Computed values

Crystal	Space group	Case	Theory	Remark	Result
Ga5Al3Sb8	Cm	neutral Sb vacancy (site 7 of 8), 48-atom cell	r2SCAN	-	calculated E_LUMO − E_HOMO 0.000 eV
beta-HgS	-	point defect Si_Hg, site fraction 1/27	r2SCAN+D3(BJ)-ATM	-	calculated E_LUMO − E_HOMO 0.000 eV
HfO4Sn	Pmmm	point defect La_Hf (site 2 of 2), site fraction 1/4	r2SCANh	-	calculated E_LUMO − E_HOMO 0.000 eV
In2Al9GeAs2Sb10	Pm	close pair	r2SCAN+D3(BJ)	-	calculated E_LUMO − E_HOMO 0.000 eV
Nb5P8Ta3	P1	point defect Nb_Ta× (site 1 of 2), periodic cell with 32 atoms	PBEsol	-	calculated E_LUMO − E_HOMO 0.000 eV
alpha-quartz O2Si	P3_221	point defect Pb_Si, site fraction 1/9	PBEsol	-	calculated E_LUMO − E_HOMO 2.488 eV
PbSSeSn	P2/m	point defect Sn_S×, periodic cell with 32 atoms	HSE06	-	calculated E_LUMO − E_HOMO 0.000 eV
BaGeO6Os	P312	-	PBE0	-	calculated E_LUMO − E_HOMO 2.199 eV
Cd2SeTe2Zn	P3m1	-	AM05	-	calculated E_LUMO − E_HOMO 0.116 eV
BiCd2O6Y	R3	-	MN12-SX	-	calculated E_LUMO − E_HOMO 2.700 eV
Ge7Si2Sn7	P3m1	point defect In_Ge (site 3 of 7), site fraction 1/21	r2SCAN+rVV10	-	calculated E_LUMO − E_HOMO 0.000 eV
AsGa2In2P3	P3m1	point defect In_P× (site 5 of 6), periodic cell with 48 atoms	mTASK	-	calculated E_LUMO − E_HOMO 0.000 eV
TlMo2O2Cl7	P-1	-	HSE06	-	calculated E_LUMO − E_HOMO 2.419 eV; largest single-site spin moment (m_max) 0.893 μB
Li4O5W	P-1	point defect Co_Li (site 2 of 5), site fraction 1/16	HSEsol	-	calculated E_LUMO − E_HOMO 1.695 eV; total magnetization of the cell 2 μB; largest single-site spin moment (m_max) 2.187 μB
SSb2SeTe	-	point defect Ge_Sb (site 4 of 6) in a sheet, site fraction 1/18	HSE06	-	calculated E_LUMO − E_HOMO 0.000 eV
Ba2SnTe3	P-3m1	point defect v_Te× (next to 3 Ba and 3 Sn), periodic cell with 24 atoms	WC	-	calculated E_LUMO − E_HOMO 0.493 eV
Ba3NiO4	R-3c	point defect K_Ba, site fraction 1/12	RS-DDH	-	calculated E_LUMO − E_HOMO 1.154 eV; total magnetization of the cell 9 μB; largest single-site spin moment (m_max) 1.818 μB
TiGeO4	Pmc21	N substituting for O (next to 2 Ge and 1 Ti), 1 in 16	HSE06	-	calculated E_LUMO − E_HOMO 2.763 eV; total magnetization of the cell 1 μB; largest single-site spin moment (m_max) 0.705 μB
CrMo2S2Se4	P3m1	point defect Sb_Se (site 2 of 4), site fraction 1/16	CAM-B3LYP	doubtful: the moment doesn't fit the electron count, so bands are partly filled on this k-mesh	calculated E_LUMO − E_HOMO 0.000 eV; total magnetization of the cell 8.5 μB; largest single-site spin moment (m_max) 2.748 μB
Ag2In2GeSe6	Cc	Bi substituting for Ge, 1 in 4	BEEF-vdW	-	calculated E_LUMO − E_HOMO 0.000 eV
Ga3PSb2	R3	point defect v_Sb× (site 2 of 2), periodic cell with 24 atoms	HSE06	-	calculated E_LUMO − E_HOMO 0.000 eV
stannite Cu2ZnGeS4	I-42m	W substituting for Zn, 1 in 4	r2SCAN	doubtful: the moment doesn't fit the electron count, so bands are partly filled on this k-mesh	calculated E_LUMO − E_HOMO 0.000 eV
CaMg5P4	P-3m1	point defect v_P× (next to 7 Mg), periodic cell with 40 atoms	HSE06	-	calculated E_LUMO − E_HOMO 0.000 eV
MgBi2O6	P42/mnm	Au substituting for Mg, 1 in 4	MS-PBEl	-	calculated E_LUMO − E_HOMO 0.000 eV
RbKSe5	Cm	neutral Se vacancy (4-fold site), 28-atom cell	HSE06	doubtful: a missing or small moment may come from starting with too little spin, or none	calculated E_LUMO − E_HOMO 0.000 eV
GaHgSbTe	R3m	point defect Se_Te, 25% Se-doped	PBEsol+D3(BJ)	-	calculated E_LUMO − E_HOMO 0.000 eV
AlN6Sc3Y2	Pm	point defect C_N (site 1 of 6), site fraction 1/12	LDA	-	calculated E_LUMO − E_HOMO 0.000 eV
BaBr2F8	I-4	neutral Br vacancy, 44-atom cell	HSE06	-	calculated E_LUMO − E_HOMO 0.039 eV; total magnetization of the cell 3 μB; largest single-site spin moment (m_max) 0.625 μB
AgSbSn	F-43m	point defect H_i×, periodic cell with 24 atoms	r2SCAN	-	calculated E_LUMO − E_HOMO 0.000 eV
AlCuRu	F-43m	-	HSE06	-	calculated E_LUMO − E_HOMO 0.184 eV; calculated largest energy gap near the Fermi level 0.211 eV
In6NP5	P3m1	point defect As_N, site fraction 1/4	HSE06	-	calculated E_LUMO − E_HOMO 0.164 eV
rock-salt SeSn	-	point defect Ir_Sn, site fraction 1/16	HSE06	doubtful: a hybrid seldom loses a moment, so this one has probably kept a false state from its start	calculated E_LUMO − E_HOMO 0.000 eV; total magnetization of the cell 0.000 μB; largest single-site spin moment (m_max) 0.000 μB